Calculated properties

r2SCAN with spin–orbit coupling predicts that orthorhombic AgLiK₂Cl₄ [No. 74] has a SOC-induced valence-band spin splitting of 0.00 meV, a valence-band spin-splitting coefficient α of 0.00 eV Å, a spin-orbit-induced spin splitting in the conduction band of 0.00 meV and a SOC-induced spin-splitting parameter α (conduction band) of 0.00 eV Å.